| Crystal | Space group | Theory | Result |
|---|---|---|---|
| Sr2BiSnS5 | Cmc21 | r²SCAN+rVV10 | S 3p orbital occupancy per atom 4.9; centre of gravity of the occupied S 3p states with respect to the Fermi energy -3.88 eV |
| NaTbSi₂O₆ | #2 | DFT (r2SCAN) | Tb 5d orbital occupancy per atom 1.1; occupied Tb 5d band center relative to the valence band maximum -2.73 eV; Si 3p orbital occupancy per atom 0.9; occupied Si 3p band center relative to the valence band maximum -4.15 eV; O 2p orbital occupancy per atom 5.1; occupied O 2p band center relative to the valence band maximum -2.38 eV |